Compound, Symmetry, Case, Functional, Result, experiment
face-centered cubic palladium, -, -, r2SCAN, calculated density 11.80 g cm⁻³; E_coh 4.10 eV/atom; D(E_F) 1.379 per eV per atom, "density = 12.02 g/cm³ (at STP), cohesive energy = 91 kcal/mol (heat of atomisation)"
NdCuOTe, "P4/nmm, No. 129", -, HSE06, calculated density 7.31 g cm⁻³; E_hull (compound itself excluded from the hull) -8 meV/atom, -
Ti2PdCu2, "P4/nmm, No. 129", -, r2SCAN, calculated density 7.71 g cm⁻³; E_hull (compound itself excluded from the hull) 13 meV/atom; E_coh 4.56 eV/atom; D(E_F) 0.41 per eV per atom, -
Zn15Sn16BSb32, "P-4, No. 81", -, HSEsol, calculated density 5.74 g cm⁻³; E_hull (compound itself excluded from the hull) 33 meV/atom, -
WMo2NiB3, "Cmcm, No. 63", -, r2SCAN, calculated density 10.80 g cm⁻³; E_hull (compound itself excluded from the hull) 1 meV/atom; E_coh 6.56 eV/atom; D(E_F) 0.33 per eV per atom, -
Al32B, Pm-3m, no spin, r2SCAN, calculated density 2.78 g cm⁻³; D(E_F) 0.363 per eV per atom, -
KMo3Se3, "P6_3/m, No. 176", -, r2SCAN, calculated density 5.70 g cm⁻³; E_hull (compound itself excluded from the hull) -113 meV/atom; E_coh 4.46 eV/atom, -
YMoN2, "Pnma, No. 62", -, r2SCAN, calculated density 7.37 g cm⁻³; E_hull (compound itself excluded from the hull) -60 meV/atom; E_coh 6.14 eV/atom; D(E_F) 0.08 per eV per atom, -
InSn2I5, I4/mcm, -, r2SCAN, calculated density 5.27 g cm⁻³; E_hull (compound itself excluded from the hull) 31 meV/atom; E_coh 2.41 eV/atom, -
Ba3La3Cu6O14, "Fmm2, No. 42", -, r2SCAN+rVV10, calculated density 6.82 g cm⁻³; E_hull (compound itself excluded from the hull) 4 meV/atom; E_coh 5.43 eV/atom; D(E_F) 0.06 per eV per atom, -
Ba2LaCu2TaO8, "P4/mmm, No. 123", -, r2SCAN, calculated density 7.41 g cm⁻³; E_hull (compound itself excluded from the hull) -21 meV/atom; E_coh 5.97 eV/atom, -
La16Pd31B32C16Bi, "I-42m, No. 121", -, r2SCAN, calculated density 7.97 g cm⁻³; E_hull (compound itself excluded from the hull) 68 meV/atom; E_coh 5.88 eV/atom; D(E_F) 0.35 per eV per atom, -
Hf2Zr2Al3, P6/mmm, -, r2SCAN, calculated density 7.57 g cm⁻³; E_hull (compound itself excluded from the hull) 26 meV/atom; E_coh 5.45 eV/atom; D(E_F) 0.46 per eV per atom, -
dicesium nickel ferrocyanide (Cs2NiFe(CN)6), "Fm-3m, No. 225", -, r2SCAN+rVV10, calculated density 3.39 g cm⁻³; E_hull (compound itself excluded from the hull) 18 meV/atom; E_coh 5.62 eV/atom, -
Sc6Te2S3, "C2/m, No. 12", -, r2SCAN, calculated density 4.27 g cm⁻³; E_hull (compound itself excluded from the hull) 99 meV/atom; E_coh 4.97 eV/atom; D(E_F) 0.45 per eV per atom, -
zirconium(I) chloride (ZrCl), "Fm-3m, No. 225", -, r2SCAN, calculated density 5.80 g cm⁻³; E_coh 3.89 eV/atom; D(E_F) 0.86 per eV per atom, -
LiGe3Te4, "Cmmm, No. 65", -, r2SCAN+rVV10, calculated density 6.06 g cm⁻³; E_hull (compound itself excluded from the hull) 57 meV/atom; E_coh 3.20 eV/atom; D(E_F) 0.44 per eV per atom, -
PuIn4, Imma, -, r2SCAN, calculated density 9.21 g cm⁻³; E_hull (compound itself excluded from the hull) 27 meV/atom; E_coh 2.88 eV/atom; D(E_F) 0.63 per eV per atom, -
α-ThC2, C2/c, -, r2SCAN, calculated density 9.05 g cm⁻³; E_hull (compound itself excluded from the hull) -77 meV/atom; E_coh 7.45 eV/atom; D(E_F) 0.34 per eV per atom, "density = 9 g/cm³ (monoclinic, 298 K), cohesive energy = 7.35 eV per atom (monoclinic, atomization energy from thermochemical data at 298 K)"
Fe5Ni6Ge, "P4/mmm, No. 123", -, r2SCAN, calculated density 8.61 g cm⁻³; E_hull (compound itself excluded from the hull) 29 meV/atom; E_coh 4.70 eV/atom; D(E_F) 0.65 per eV per atom, -
Mg32Pt16AlSn15, "Fmm2, No. 42", -, r2SCAN, calculated density 7.64 g cm⁻³; E_hull (compound itself excluded from the hull) 16 meV/atom; E_coh 3.71 eV/atom; D(E_F) 0.17 per eV per atom, -
lead niobate (PbNb2O6), "Pnma, No. 62", -, r2SCAN, calculated density 6.72 g cm⁻³; E_hull (compound itself excluded from the hull) 6 meV/atom; E_coh 6.24 eV/atom, PbNb2O6 (phase not stated): density = 6.6 g/cm³ (298 K)
Ba3ScSb3, R3c, -, r2SCAN+rVV10, calculated density 5.50 g cm⁻³; E_hull (compound itself excluded from the hull) 40 meV/atom; E_coh 3.98 eV/atom, -
GaAl15Sb16O48, R3, -, optB86b-vdW, calculated density 4.67 g cm⁻³; E_hull (compound itself excluded from the hull) 15 meV/atom, -